Simulation summary

Compound, Case, Functional, Remark, Result
the aqueous equilibrium [Cu(H2O)4]⁺ + C5H7NO4²⁻ ⇌ [Cu(C5H7NO4)(H2O)]⁻ + 3 H2O, "ligand, in any protonation state: L-glutamate", PBE0-D3(BJ)/SMD//B3LYP-D4 with no outer waters, the same calculation in ωB97M-V/SMD missed its lab check; the method's mean absolute error on like measurements is 8.8 log units, log₁₀ K_bind (25 °C) 14.8
clean InP(001)-2×4 with mixed dimers, "neutral Sb atom on P's site, 2.77 nm² cell", RPBE//r2SCAN+rVV10, r2SCAN+rVV10 missed its lab check, segregation energy from the seventh atomic layer to the top atomic layer (negative if favourable) -0.86 eV; segregation energy from the seventh atomic layer to the third atomic layer (negative if favourable) -0.33 eV; segregation energy from the seventh atomic layer to the fifth atomic layer (negative if favourable) -0.10 eV